Computed values

PBE0-D3(BJ)//ωB97X-D3(BJ) gives the gas-phase dissociative electron attachment e⁻ + i-C4H10 → tBu⁻ + H (parent molecule: isobutane) (remark: not checked against measurements) a thermodynamic energy threshold E$_{thr}$ at 0 K of 4.09 eV.
LC-ωPBE-D3(BJ)/SMD//B3LYP-D4 gives the aqueous cleavage of the Si-N bond of Si(OH)3-NHSi(OH)3 (a cluster model of silicon nitride) by F⁻ (3 further explicit waters, etchant at 1 mol/L, associative path) (remark: this method missed its lab check; the change with temperature is unreliable; ωB97M-V's Si-N barriers are far below those from measured etch rates) a common logarithm of the transition-state theory (TST) rate per bond per second in 1 molar etchant at 80 °C of 2.5.
HSE06 predicts that wurtzite GaN with Sc on 25% of the cation sites, with the dopants confined to every second basal plane (stress-free, Ga36Sc12N48 cell) (remark: the same calculation in r2SCAN+rVV10 missed its lab check) has a high-frequency dielectric constant perpendicular to the c axis of 5.37 and an ε$_∞$ parallel to c of 5.39.
scalar-relativistic ωB97M-V predicts that an isolated neutral N–La atom pair (lowest-energy electronic solution found, head-on encounter, energy as E$_{CM}$) (remark: not checked against measurements) has a distance of closest approach at 1 eV of 1.361 Å, a distance of closest approach at 3 eV of 1.327 Å, a distance of closest approach at 10 eV of 1.240 Å, a distance of closest approach at 30 eV of 1.104 Å, a distance of closest approach at 100 eV of 0.901 Å and a distance of closest approach at 300 eV of 0.676 Å.
r2SCAN+rVV10 predicts that germanium-site vanadium in cristobalite-like GeSe$_2$ [#122] has a nearest-neighbour V–Se distance, charge state +1 of 2.29 Å, a V off-site displacement, q = +1 of 0.03 Å, a nearest-neighbour V–Se distance, charge state 0 of 2.33 Å, a V off-site displacement, q = 0 of 0.02 Å, a nearest-neighbour V–Se distance, charge state -1 of 2.40 Å and a V off-site displacement, q = -1 of 0.01 Å.
LDA predicts that polar orthorhombic (Pca21) ZrO2 ((001) film at -3% biaxial strain, uniform polarization reversal through the tetragonal structure) (remark: not checked against measurements) has a transition-state energy for polarization switching, relative to the initial polar state of 39.1 meV per formula unit and a half of the polarisation reversal 2P_s along the c-axis of 64.9 μC/cm².
CCSD(T)//PBE0-D3(BJ) predicts that the gas-phase reaction AlF3 → AlF2 + F (remark: not checked against measurements) has a bond dissociation enthalpy at 298 K of 647.5 kJ/mol.
ωB97M-V/SMD//B3LYP-D4 gives the H$_2$O$_2$-induced oxidation in water of the Ge–Te linkage in a GeH$_2$(OH)–TeGeH$_3$ cluster representing GeTe (1 M etchant, +3 explicit H2O, multi-step oxidation) (remark: this method missed its lab check) a G(reactant complex) − G(separated reactants) at 25 °C of 22.7 kJ/mol, a Gibbs energy of the first intermediate relative to the separated reactants (with the bond whole after the oxidant has split, 25 °C) of -103.8 kJ/mol, a Gibbs energy of the second intermediate relative to the separated reactants (with the bond whole after the oxidant has split, 25 °C) of -136.7 kJ/mol, a free-energy change from the separated reactants to the third transition state at 25 °C (formation of the Te-O bond and transfer of 2 H) of -115.8 kJ/mol, a Gibbs energy of the third intermediate relative to the separated reactants (with the bond whole after the oxidant has split, 25 °C) of -129.1 kJ/mol and a G$_{rel}$ of the 4th TS (2 hydrogen transfers, 25 °C, zero at separated reactants) of -121.0 kJ/mol.
ωB97M-V//ωB97X-D3(BJ) gives the gas-phase ion-pair formation e⁻ + Rh(NMe2)2 → Rh(NMe2)⁺ + NMe2⁻ + e⁻ (remark: not checked against measurements; a ground state's spin is unsure) a thermodynamic energy threshold E$_{thr}$ at 0 K of 8.77 eV.
PBEsol on r2SCAN geometries gives a vacancy of Ru in amorphous Ru72B28 (mean over sites) (remark: not checked against measurements; a learned potential made the glass; sites were chosen for an easy hop of the host's atom) a vacancy migration energy by exchange with an adjacent Ru atom of 0.77 eV.
r2SCAN+rVV10 predicts that Ti-doped t-HfO$_2$ (P42/nmc, 12.5% Ti on cation sites) (film constrained in plane to the (111) net of the polar phase, biaxially strained by 0%, own lowest-energy orientation, alloy modeled by one Hf$_{28}$Ti$_4$O$_{64}$ SQS) (remark: the tetragonal cell is distorted, and is tetragonal only on average) has a density (ρ) of 9.749 g/cc and an effective polar optical phonon frequency of 255 cm-1.
r2SCAN predicts that the 10 O atoms (those within 4 Å of the defect) at an O vacancy holding one H (charge +1; as H on metal; the missing O was bonded to 3 Ga; nearest metals Ga at 1.7 Å, Ga at 2.7 Å, Zn at 3.2 Å, Ga at 3.3 Å and Zn at 3.5 Å) in amorphous 1:2:1 indium-gallium-zinc oxide (remark: not checked against measurements; a learned potential made the glass; without the cell's charged background, about 0.2 eV higher per unit of positive charge) has a mean initial-state chemical shift in O 1s binding energy with respect to the same sites in the defect-free host of 0.02 eV.
harmonic transition-state theory on RPBE//rev-vdW-DF2 predicts that CH$_2$CH(a) → C$_2$H$_2$(a) + H(a) on the Si-terminated (111) face of CoSi$_2$ has a log10 of the forward rate constant in s⁻¹ at 200 °C of 3.2, a log10 of the forward rate constant in s⁻¹ at 300 °C of 5.0, a log10 of the forward rate constant in s⁻¹ at 400 °C of 6.2 and a 300 °C reverse rate constant per site at unit coverages, log10(k/s⁻¹) of 3.9.
ωB97M-V//ωB97X-D3(BJ) gives gaseous Co(HCOO)(CO)3 a ground-state spin multiplicity of 3.
r2SCAN+rVV10 gives TiO$_2$ in the rutile structure ((101) film at +3% biaxial strain, space group P1, the ideal rutile cell's axes) (remark: not checked against measurements) a lattice constant a of 4.669 Å, a b-axis length of 4.721 Å, a lattice parameter c of 2.935 Å, a V per formula unit of 32.32 Å^3 and a largest cell-angle deviation Δθ$_{max}$ from 90° of 2.3 °.
r2SCAN predicts that a Zn atom (with a share of the trapped electrons; neighbours O at 1.92, 2.09 and 2.11 Å; nearest metal Ga at 2.44 Å; 1.77 Å from the defect) at an O vacancy (charge 0; the missing O was bonded to 1 Ga and 2 Zn; nearest metals Ga at 1.4 Å, Zn at 1.8 Å, Zn at 1.9 Å, Ga at 2.9 Å and Ga at 3.0 Å) in a-InGaZnO$_4$ (cooling rate 3 K/ps) (remark: a learned potential made the glass) has a s-electron gain inside the atomic sphere vs. the same atom with no defect of 0.06.
harmonic transition-state theory on rev-vdW-DF2 gives the decomposition of surface-bound CH$_3$CHOH to surface-bound CH$_2$CHOH and hydrogen adatom on Ir(111) (remark: this method missed its lab check on barriers) a log10 of the forward rate constant in s⁻¹ at 200 °C of 7.8, a log10 of the forward rate constant in s⁻¹ at 300 °C of 8.6, a log10 of the forward rate constant in s⁻¹ at 400 °C of 9.2 and a 300 °C reverse rate constant per site at unit coverages, log10(k/s⁻¹) of 6.2.
PBEsol ΔSCF on r2SCAN geometries gives the vacancy-vacancy pair ($\mathrm{Va_{O}}$–$\mathrm{Va_{O}}$) in rutile GeO$_2$ (charge +2, atom: Ge with 4 O at 1.86 to 1.90 Å, 1.9 Å from the defect) (remark: such values missed their lab check) a Ge 2p core-electron binding energy shift (ΔCEBE) relative to the pristine lattice of 0.41 eV.
harmonic transition-state theory on RPBE//rev-vdW-DF2 gives the reaction SiH(CH3)2* → SiHCH3* + CH3* on Ru(0001) a log10 of the forward rate constant in s⁻¹ at 200 °C of 8.0, a log10 of the forward rate constant in s⁻¹ at 300 °C of 8.8 and a log10 of the forward rate constant in s⁻¹ at 400 °C of 9.4.
r2SCAN predicts that a fluorine interstitial ($\mathrm{F_{i}}$) in alpha-quartz SiO$_2$ (net charge -1 e) (remark: such values missed their lab check; the frozen core may make Si's shifts 10 to 20% too large) has a Si 2p XPS binding energy shift from the pristine host (initial-state approximation, one atom 3.6 Å away from the defect center) of -1.16 eV and a Si 2p XPS binding energy shift from the pristine host (initial-state approximation, one atom 4.7 Å away from the defect center) of -1.20 eV.
r2SCAN predicts that interstitial O near the interface of Si4O5N2 on Si(001) (1.0 Å into the Si from interface 2, bonded to 2 Si at charge 0) (remark: one site in one model; shallow levels aren't counted) has a defect charge stable across the Si bandgap of 0.00 e.
r2SCAN gives tin substituting for indium together with added hydrogen near the amorphous Al$_2$O$_3$/amorphous In$_3$GaZn$_2$O$_8$ interface (2.4 Å from interface 1 on the amorphous In$_3$GaZn$_2$O$_8$ side) (remark: one site in one model; shallow levels aren't counted) an equilibrium charge state over the entire bandgap of amorphous In$_3$GaZn$_2$O$_8$ of 2 e.
LAK on r2SCAN geometries gives an H atom (neighbours Ga at 1.56 Å (which has 3 O), Zn at 1.84 Å (4 O); nearest O at 2.58 and 2.62 Å) at an O vacancy holding one H (charge +1; as H on metal; the missing O was bonded to 2 Ga and 1 Zn; nearest metals Ga at 1.7 Å, Zn at 1.9 Å, Ga at 2.1 Å, Ga at 2.9 Å and In at 3.5 Å) in amorphous In-Ga-Zn oxide (In:Ga:Zn = 1:3:2) (remark: such values missed their lab check, which had only other elements; a learned potential made the glass) a quadrupolar coupling C_Q(²H) of 0.093 MHz and a η$_Q$ of 0.16.
LAK on r2SCAN geometries predicts that an O vacancy (charge +1; the missing O was bonded to 3 Ga; nearest metals Ga at 1.7 Å, Ga at 1.7 Å, Ga at 1.8 Å, Ga at 3.7 Å and Ga at 3.7 Å) in amorphous Ga2O3 (remark: not checked against measurements; a learned potential made the glass; this form is never the stable one in HSE06) has an RMS field spread σ$_B$ of the whole In, Ga and H EPR hyperfine pattern about its center of gravity of 73.4 mT, a square root of the second central moment of the full EPR spectrum due to In, Ga and H hyperfine interactions without the nucleus contributing most of 43.8 mT and a fractional spin participation ratio in a supercell of approximately 180 atoms of 0.045.